Calculated properties

formula  case  method  result
aqueous [SnCl2(OH)]⁻  trigonal pyramidal, singlet  ωB97M-V/SMD//B3LYP-D4 with no outer waters  intrinsic atomic orbital charge on Sn 0.87 e; mean intrinsic atomic orbital charge per Cl ligand -0.62 e; intrinsic atomic orbital charge on the hydroxide ligand -0.63 e; intrinsic atomic orbital charge on the most positive H 0.370 e
[SnF3]- (solvent: water)  trigonal pyramid, spin singlet  ωB97M-V/SMD//B3LYP-D4 with no outer waters  intrinsic atomic orbital charge on Sn 1.19 e; mean intrinsic atomic orbital charge per F ligand -0.73 e